Calculated properties

r²SCAN gives a neutral Al monovacancy (site 1 of 3) in Ga3Al3PAs5 (P1) (24-atom cell, from the pure elements) an E_f of 4.57 eV.